Simulation summary

HSE06 on r²SCAN geometries gives an H atom (of a hydroxyl; nearest O at 0.998 and 1.75 Å; its O has In at 2.18 Å (which has 6 O), In at 2.23 Å (5 O), In at 2.32 Å (5 O)) at interstitial H (charge +1; as a hydroxyl; nearest metals In at 2.6 Å, Ga at 2.7 Å, In at 2.7 Å, In at 2.9 Å and In at 3.0 Å) in amorphous 3:1:1 indium-gallium-zinc oxide (remark: such values missed their lab check, which had only other elements; a learned potential made the glass) a NQCC C_Q for ²H of 0.201 MHz and an EFG asymmetry parameter η of 0.04. LAK on r²SCAN geometries gives an H atom (of a hydroxyl; nearest O at 1.014 and 1.61 Å; its O has Zn at 2.05 Å (which has 5 O), Zn at 2.09 Å (5 O), In at 2.27 Å (6 O)) at interstitial H (charge -1; as a hydroxyl; nearest metals Zn at 2.2 Å, In at 2.4 Å, In at 2.6 Å, Zn at 2.7 Å and Zn at 2.8 Å) in amorphous In-Ga-Zn oxide (In:Ga:Zn = 2:1:3) (remark: such values missed their lab check, which had only other elements; a learned potential made the glass; it may ionize in a larger cell; metals trap two of the electrons, and in HSE06 such forms are almost never as stable as charge +1) a NQCC C_Q for ²H of 0.154 MHz and an EFG asymmetry parameter η of 0.09. HSE06 on r²SCAN geometries predicts that an H atom (neighbours Zn at 1.77 Å (which has 4 O), In at 1.85 Å (5 O); nearest O at 2.52 and 2.54 Å) at interstitial H (charge -1; as H on metal; nearest metals Zn at 1.8 Å, In at 1.8 Å, In at 2.7 Å, Zn at 3.3 Å and Zn at 3.3 Å) in amorphous 3:2:1 indium-gallium-zinc oxide (remark: such values missed their lab check, which had only other elements; a learned potential made the glass; usually not the lowest form at this charge) has a NQCC C_Q for ²H of 0.059 MHz and an EFG asymmetry parameter η of 0.35. r2SCAN gives an H atom (neighbours Ga at 1.68 Å (which has 4 O), Zn at 1.71 Å (3 O); nearest O at 2.60 and 2.63 Å) at an O vacancy holding one H (charge +1; as H on metal; the missing O was bonded to 2 Ga and 1 Zn; nearest metals Ga at 1.7 Å, Zn at 1.8 Å, Ga at 3.0 Å, Zn at 3.3 Å and Ga at 3.5 Å) in amorphous Ga-Zn oxide (Ga:Zn = 2:1) (remark: such values missed their lab check, which had only other elements; a learned potential made the glass) a NQCC C_Q for ²H of 0.073 MHz and an EFG asymmetry parameter η of 0.24.